Calculated properties

Calculations on the reaction HCOO* → HCO* + O* on Mo(110) with harmonic transition-state theory on optB88-vdW//rev-vdW-DF2 (remark: the same calculation in rev-vdW-DF2 missed its lab check on barriers) yield a lg(k_fwd/s⁻¹) at 200 °C of 11.4, a lg(k_fwd/s⁻¹) at 300 °C of 11.7, a lg(k_fwd/s⁻¹) at 400 °C of 12.0 and a base-10 logarithm of the per-site reverse rate constant in s⁻¹ at 300 °C and unit coverages of -2.1.
Calculations on the elementary step RuF5(ads) + Al(ads) → RuF4(ads) + AlF(ads) on the Al-terminated (100) surface of RuAl with harmonic transition-state theory on r²SCAN+rVV10//rev-vdW-DF2 (remark: the same calculation in rev-vdW-DF2 missed its lab check on barriers; the saddle is only one stage's, and another may be higher; DFT didn't follow the whole path) yield a log10 of the forward rate coefficient in s⁻¹ per surface site at 200 °C, for unit coverages of the reactants of 8.2, a log10 of the forward rate coefficient in s⁻¹ per surface site at 300 °C, for unit coverages of the reactants of 9.0, a log10 of the forward rate coefficient in s⁻¹ per surface site at 400 °C, for unit coverages of the reactants of 9.5 and a base-10 logarithm of the per-site reverse rate constant in s⁻¹ at 300 °C and unit coverages of -8.4.
Calculations on the surface reaction CH3C(O)2CHC(CH2)O_ads → CH3C(O)2CHC(CH)O_ads + H_ads on single-crystal Ru(10-11) with harmonic transition-state theory on r²SCAN+rVV10//rev-vdW-DF2 (remark: the same calculation in rev-vdW-DF2 missed its lab check on barriers) yield a lg(k_fwd/s⁻¹) at 200 °C of 5.6, a lg(k_fwd/s⁻¹) at 300 °C of 7.0, a lg(k_fwd/s⁻¹) at 400 °C of 7.9 and a base-10 logarithm of the per-site reverse rate constant in s⁻¹ at 300 °C and unit coverages of 5.8.
Calculations on the reaction TiCpN* → TiN* + (Cp)* on N/Ti-terminated TiN(100) with harmonic transition-state theory on rev-vdW-DF2 (remark: this method missed its lab check on barriers) yield a lg(k_fwd/s⁻¹) at 200 °C of -3.3, a lg(k_fwd/s⁻¹) at 300 °C of -0.4, a lg(k_fwd/s⁻¹) at 400 °C of 1.6 and a base-10 logarithm of the per-site reverse rate constant in s⁻¹ at 300 °C and unit coverages of 11.5.